Calculations on La3Zn2Al (P4/mmm) with PET-OMat-S (machine-learned potential) yield an elastic constant C44 of 34.60 GPa, a Poisson's ratio (Hill average) of 0.282, a longitudinal speed of sound in a polycrystal of 3.595 km/s, a transverse speed of sound in a polycrystal of 1.980 km/s and an elastic Debye temperature of 219.3 K.
Calculations on LuTeH (P-6m2, No. 187) with vdW-DF-cx yield an elastic constant C44 of 64.85 GPa, a Poisson's ratio (Hill average) of 0.186, a longitudinal speed of sound in a polycrystal of 4.024 km/s, a transverse speed of sound in a polycrystal of 2.500 km/s and an elastic Debye temperature of 312.8 K.